DFT results

dried a-SiO₂ with strained, exposed Si atoms and 1.4 free OH groups per nm², C atom (in C2H3O2; bonded to 2 O and C) of reacted acetic acid (split into C2H3O2 (on Si) and H (on O)), coverage 0.69 per nm² | r2SCAN on r2SCAN+rVV10 geometries (remark: one small patch, and a learned potential made the glass; the surface is metastable, as it has a lower form; other products may be lower) | C Bader charge (ground state) 1.58 e